CrIr3 in Pm-3m, No. 221, shear strain of +2.25% between the [110] and [001] directions by AM05 → magnetic moment 0.3 μB/atom
Ag2SbGaSe4 in Ama2, No. 40 by WC (remark: doubtful: it includes the strain energy of another functional's geometry) → formation energy -0.1 eV/atom
IrRhZnAl in P4222, No. 93 by AM05 (remark: doubtful: it includes the strain energy of another functional's geometry) → energy relative to the F-43m order 2.204 meV/atom
stannite Cu2ZnGeSe4, (100)-plane biaxial strain: +1% by r²SCAN (remark: doubtful: the gap is so narrow that the bands may be crossed or inverted) → calculated band gap 0.0 eV [experimental value: unstrained Cu2ZnGeSe4 (tetragonal): band gap 1.63 eV]